Fe₉Ge (space group C2/m, #12) by r2SCAN meta-GGA → DOS within ~0.2 eV of EF 0.475 states/eV per atom, spin polarization P close to the Fermi level -24.01 %, largest single-site spin moment (m_max) 2.728 μ_B
AgPdSn (space group Imm2) by HSE06 hybrid DFT (remark: doubtful: it includes the strain energy of another functional's geometry) → formation energy from the elements -0.3 eV/atom
Pb₃GeSe₄ (space group R3̄m, #166) by DFT (PBEsol) → atomic volume 27 Å³/atom
potassium aluminate (space group Pna2₁, #33) by DFT-LDA → calculated energy band gap 3.8 eV
cubic potassium tantalate, uniaxial strain ∥ [110]: +1.5%, transverse dimensions constant by DFT (PBEsol) → calculated energy band gap 2.0 eV [experiment: unstrained KTaO3 (perovskite, Pm-3m): band gap 3.5 eV (approximate)]
TbOs₂Si₂ (space group I4/mmm, #139) by DFT (PBEsol) → DOS within ~0.4 eV of EF 1.524 states/eV per atom, largest single-site spin moment (m_max) 5.948 μ_B [experiment: ordered moment 8.85 μB (for Tb)]
ScZn2Al (space group P4/mmm) by r2SCAN meta-GGA → atomic volume 17 Å³/atom
YClBr₂ (space group C2/m, #12) by HSE06+BSE → electron–hole binding energy of the lowest direct excitonic state 1.220 eV, lowest bright exciton energy 4.234 eV, n at 589 nm including e–h interaction 1.963
Co₃Ag₂Ru₃ (space group P3m1, #156), in the unit cell of Co₃Ag₂Cu₃ by HSE12s → net magnetic moment μ 1.4 μB per atom
Ga5P4As (space group R3m) by MS0 → formation energy from the elements -0.4 eV/atom
Sc₂PbTiO₆ (space group R3, #146) by DFT (PBEsol) → Debye temperature from elastic constants 463.0 K
Al4NPAs2 (space group P-4m2) by DFT (PBEsol) (remark: doubtful) → electron effective mass 0.26 m₀
rhombohedral nickel carbide, under biaxial strain of -1.2% in the (0001) plane by DFT (PBEsol) (remark: without LO-TO splitting) → top zone-centre optical mode 716 cm-1
manganese aluminum (space group Pm3̄m, #221), under biaxial strain of +2% in the (111) plane by DFT (PBEsol) (remark: without LO-TO splitting) → top zone-centre optical mode 360 cm-1
CsSbTe₂ (space group R3m, #160) by HSE03 → atomic volume 40 Å³/atom
AuAg3 (space group I4/mmm), -3% biaxial strain in the (001) plane by DFT (PBEsol) → DOS within ~0.2 eV of EF 0.253 states/eV per atom, Fermi-surface average of vF 13.11 10⁵ m/s, energy relative to the unstrained structure 12.02 meV per atom, average in-plane stress (σxx + σyy)/2 (tensile > 0) -4.062 GPa